DFT results

| Compound | Symmetry | System | Functional | Reciprocal of the direction-averaged inverse hole effective mass [m0] |
|---|---|---|---|---|
| In3Al2P5 | R3m | -3% biaxial strain in the (11-20) plane, other dimensions held | DFT (LDA) | 0.259 |